Calculated properties

At the DFT-r2SCAN level, AgNbS3 [Cmcm] shows an averaged Ag self-IFC of 65 N/m, an averaged Nb self-IFC of 273 N/m and an averaged S self-IFC of 151 N/m.

At the DFT-r2SCAN level, SrLu<sub>2</sub>O<sub>4</sub> [No. 62] shows an averaged Sr self-IFC of 126 N/m, an averaged Lu self-IFC of 249 N/m and an averaged O self-IFC of 155 N/m.

According to DFT-r2SCAN, Ca6CoN5 [P63/mcm] has an averaged Ca self-IFC of 121 N/m, an averaged Co self-IFC of 321 N/m and an averaged N self-IFC of 147 N/m.

At the r²SCAN+rVV10 level, Y<sub>2</sub>MnTe<sub>4</sub> [No. 227] shows an averaged Y self-IFC of 103 N/m, an averaged Mn self-IFC of 78 N/m and an averaged Te self-IFC of 86 N/m.

At the DFT-r2SCAN level, Mg2Zn3SeS4 [I-4m2] shows an averaged Mg self-IFC of 115 N/m, an averaged Zn self-IFC of 104 N/m, an averaged Se self-IFC of 124 N/m and an averaged S self-IFC of 142 N/m.

According to DFT-r2SCAN, Ba2Mg3Si4 [C2/m] has an averaged Ba self-IFC of 73 N/m, an averaged Mg self-IFC of 71 N/m and an averaged Si self-IFC of 102 N/m.

According to DFT-r2SCAN, BaB<sub>4</sub>Se<sub>7</sub> [No. 31] has an averaged Ba self-IFC of 50 N/m, an averaged B self-IFC of 197 N/m and an averaged Se self-IFC of 180 N/m.

At the DFT-r2SCAN level, La<sub>3</sub>SbO<sub>7</sub> [No. 63] shows an averaged La self-IFC of 191 N/m, an averaged Sb self-IFC of 548 N/m and an averaged O self-IFC of 162 N/m.

According to r²SCAN+rVV10, ZrSe<sub>2</sub> [No. 166] has an averaged Zr self-IFC of 147 N/m and an averaged Se self-IFC of 112 N/m.

According to DFT-r2SCAN, Ca₂LaRuO₆ [#2] has an averaged Ca self-IFC of 139 N/m, an averaged La self-IFC of 178 N/m, an averaged Ru self-IFC of 554 N/m and an averaged O self-IFC of 170 N/m.

According to r²SCAN+rVV10, AlPSe [No. 12] has an averaged Al self-IFC of 177 N/m, an averaged P self-IFC of 148 N/m and an averaged Se self-IFC of 144 N/m.

According to DFT-r2SCAN, A15 Zr3Au [Pm-3n] has an averaged Zr self-IFC of 120 N/m and an averaged Au self-IFC of 96 N/m.

At the DFT-r2SCAN level, melilite-type Ba<sub>2</sub>CuGe<sub>2</sub>O<sub>7</sub> shows an averaged Ba self-IFC of 92 N/m, an averaged Cu self-IFC of 156 N/m, an averaged Ge self-IFC of 581 N/m and an averaged O self-IFC of 222 N/m.

According to r²SCAN+U, MgMnSiO<sub>5</sub> [No. 2] has an averaged Mg self-IFC of 137 N/m, an averaged Mn self-IFC of 491 N/m, an averaged Si self-IFC of 673 N/m and an averaged O self-IFC of 300 N/m.

According to DFT-r2SCAN, MnCo2Ga3 [P4/mmm] has an averaged Mn self-IFC of 103 N/m, an averaged Co self-IFC of 140 N/m and an averaged Ga self-IFC of 145 N/m.

At the DFT-r2SCAN level, Na<sub>3</sub>PaSn<sub>2</sub>S<sub>6</sub> [No. 12] shows an averaged Na self-IFC of 27 N/m, an averaged Pa self-IFC of 251 N/m, an averaged Sn self-IFC of 58 N/m and an averaged S self-IFC of 76 N/m.